Cd₃PbS₃Se (space group P3m1); PBE; harmonic average of the effective mass of holes over crystal directions: 0.438 m₀
SiO2 (space group Cc), -1.5% uniaxial strain along [100]; r2SCAN (remark: doubtful); harmonic average of the effective mass of holes over crystal directions: 2.161 m₀
pre-perovskite PbTiO₃ (space group I4/m), biaxially strained by -2.25% in the (110) plane, cell otherwise fixed; r2SCAN; harmonic average of the effective mass of holes over crystal directions: 1.298 m₀
HgSO4 (space group F-43m); r2SCAN (remark: doubtful); harmonic average of the effective mass of holes over crystal directions: 6.125 m₀
thenardite (Na2SO4) (space group Fddd); r2SCAN (remark: doubtful); harmonic average of the effective mass of holes over crystal directions: 4.147 m₀
In2GaAl3N6 (space group Cm); PBEsol (remark: doubtful); harmonic average of the effective mass of holes over crystal directions: 1.129 m₀
InGaAl2O6 (space group R3), +3% uniaxial strain along [11-20], other dimensions held; PBEsol (remark: doubtful); harmonic average of the effective mass of holes over crystal directions: 1.661 m₀
SnGeSSe, sheet, +2% uniaxial strain along a shortest lattice vector; GLLB-SC; harmonic average of the effective mass of holes over crystal directions: 0.172 m₀